Computed values

Compound & Space group & Functional & Result \\
\hline
PbSbO2I & P21/m & MACE-MPA-0 (machine-learned potential) & bulk modulus K 30 GPa \\
Rb$_2$NbO$_3$F & I4mm & HSE06 & unit-cell parameter a 3.985 Å; unit-cell edge length c 14.72 Å; density 4.702 g/cm3; mean distance to the closest neighbouring atom 2.220 Å; shortest nearest-neighbor distance 1.796 Å \\